{"compound": "L21 AlCo2Mn(110) surface", "system": "6.0 Å thick film", "method": "hybrid DFT (HSE06)", "density of states within about 0.2 eV of the Fermi level [states/eV per atom]": 0.234, "spin polarisation near the Fermi level [%]": 30.97, "largest spin moment on one atom [μB]": 3.841}
{"compound": "Ge3C", "space_group": "Imm2", "system": "(010) surface, 11.8 Å film", "method": "hybrid DFT (HSE06)", "remark": "doubtful", "density of states within about 0.2 eV of the Fermi level [states/eV per atom]": 0.282}